DFT results

- GeSiN2O (space group Cm, no. 8), Bi dopant on a Ge site (Bi_{Ge}), doped with 25% bismuth: revPBE total magnetic moment per cell 1 μB, largest local magnetic moment (spin contribution) 0.253 μB
- InGa3AlAs5 (space group P1, no. 1), neutral antisite Ga on the As sublattice (Ga_{As}) (next to 1 Al, 2 Ga and 1 In), 30 atoms per supercell: LDA total magnetic moment per cell 0.000 μB, largest local magnetic moment (spin contribution) 0.000 μB
- BaSrS2O6 (space group Pm, no. 6), Bi dopant on a S site (Bi_{S}) (site 2 of 2), doped with 25% bismuth: RPBE (remark: doubtful) total magnetic moment per cell 0.331 μB, largest local magnetic moment (spin contribution) 0.039 μB
- MgZnO2 (space group P3m1, no. 156), N dopant on an O site (N_{O}) (next to 3 Mg and 1 Zn), substitution level 1/18: PBE total magnetic moment per cell 1 μB, largest local magnetic moment (spin contribution) 0.481 μB
- Sb2Se3, Ge substituting for Sb (6-fold site) in a sheet, 6.25% Ge: PBEsol total magnetic moment per cell 1 μB, largest local magnetic moment (spin contribution) 0.158 μB
- NaAuF4 (space group I4/mcm, no. 140), neutral F-site vacancy (V_{F}), 24 atoms per supercell: r2SCAN total magnetic moment per cell 0.999 μB, largest local magnetic moment (spin contribution) 0.548 μB
- Ge2SiN4 (space group I-42d, no. 122), Ga dopant on a Ge site (Ga_{Ge}), substitution level 1/8: PBEsol total magnetic moment per cell 1 μB, largest local magnetic moment (spin contribution) 0.076 μB
- MnCr2O4 (space group Fd-3m, no. 227), neutral antisite Cr on the Mn sublattice (Cr_{Mn}), 28 atoms per supercell: r2SCAN total magnetic moment per cell 5 μB, largest local magnetic moment (spin contribution) 4.396 μB
- Tl2MnGeTe4 (space group I-42m, no. 121), Sn dopant on a Ge site (Sn_{Ge}), substitution level 1/4: PBEsol total magnetic moment per cell 0.002 μB, largest local magnetic moment (spin contribution) 3.957 μB
- CrOCl (space group Pmmn, no. 59), neutral interstitial O (O_{i}), 24 atoms per supercell: rev-vdW-DF2 total magnetic moment per cell 24 μB, largest local magnetic moment (spin contribution) 2.843 μB
- 2H-AlN, neutral Al-site vacancy (V_{Al}), 36 atoms per supercell: PBEsol total magnetic moment per cell 3 μB
- defect chalcopyrite HgGa2Se4, neutral antisite Se on the Ga sublattice (Se_{Ga}) (site 2 of 2), 35 atoms per supercell: LDA total magnetic moment per cell 1 μB, largest local magnetic moment (spin contribution) 0.409 μB
- In2AlGaSSe3 (space group P3m1, no. 156), Ge dopant on an Al site (Ge_{Al}), substitution level 1/4: HSE06 (remark: doubtful) total magnetic moment per cell 0.500 μB, largest local magnetic moment (spin contribution) 0.090 μB
- Cu2Mn2AsSb (space group P4mm, no. 99), neutral As-site vacancy (V_{As}), 24 atoms per supercell: PBEsol (remark: doubtful: the result may have an error that comes from the set-up or the analysis) total magnetic moment per cell 0.330 μB
- fergusonite YNbO4 (space group C2/c), N substituting for O (3-fold site), 6.25% N: optB86b-vdW total magnetic moment per cell 1 μB, largest local magnetic moment (spin contribution) 0.467 μB
- BaWO4 (space group C2/c), Cl substituting for O, 1 in 16: r2SCAN total magnetic moment per cell 1.001 μB, largest local magnetic moment (spin contribution) 0.702 μB
- Sc3AlN4 (space group Pmmm, no. 47), neutral Sc-site vacancy (V_{Sc}) (site 1 of 2), biaxially strained by +0.75% in the (100) plane ({110} in cubic notation), cell of 32 atoms: PBEsol (remark: doubtful) total magnetic moment per cell 0.444 μB, largest local magnetic moment (spin contribution) 0.063 μB
- Ba2NaAgCu2O4 (space group P-1, no. 2), Pb dopant on a Cu site (Pb_{Cu}) (6-fold site), substitution level 1/6: r2SCAN total magnetic moment per cell 1 μB, largest local magnetic moment (spin contribution) 0.069 μB
- CaCH2O3Cl (space group C2/m, no. 12), Se dopant on a Cl site (Se_{Cl}), substitution level 1/4: r2SCAN total magnetic moment per cell 1 μB, largest local magnetic moment (spin contribution) 0.510 μB
- KF (space group Fm-3m, no. 225), neutral F-site vacancy (V_{F}), 32 atoms per supercell: PBE+D3 total magnetic moment per cell 1 μB, largest local magnetic moment (spin contribution) 0.129 μB
- LiInO2 (space group I41/amd, no. 141), Ti dopant on an In site (Ti_{In}), doped with 12.5% titanium: PBEsol (remark: doubtful) total magnetic moment per cell 0.344 μB, largest local magnetic moment (spin contribution) 0.184 μB
- WMoSe2Te2 (space group P3m1, no. 156), P dopant on a Se site (P_{Se}) (next to 3 W), doped with 12.5% phosphorus: HSE06 (remark: doubtful) total magnetic moment per cell 0.500 μB, largest local magnetic moment (spin contribution) 0.092 μB
- CdI2-type SnSe2, In dopant on a Sn site (In_{Sn}), substitution level 1/9: PBEsol+D3(BJ) (remark: doubtful) total magnetic moment per cell 0.481 μB, largest local magnetic moment (spin contribution) 0.040 μB
- α-Si3N4 (space group P31c), O substituting for N (site 1 of 4), 1 in 16: PBE total magnetic moment per cell 0.999 μB, largest local magnetic moment (spin contribution) 0.297 μB